Calculated properties

TiMo₃S₂Se₆ in #156 (biaxially strained by -4.5% in the (0001) plane, cell otherwise fixed) was studied in GFN1-xTB (tight binding) (remark: doubtful: it relaxed to a cell whose proportions differ from the given one's by over 8%), where its strain energy per atom equals 41.46 meV/atom and its mean in-plane stress (negative in compression) equals -8.291 GPa. Within CHGNet 0.3.0 (machine-learned potential), FeCo₂Sb in #139 (biaxially strained by -1.5% in the (001) plane, cell otherwise fixed) is found to have a strain energy per atom of 3.848 meV/atom and a mean in-plane stress (negative in compression) of -3.123 GPa.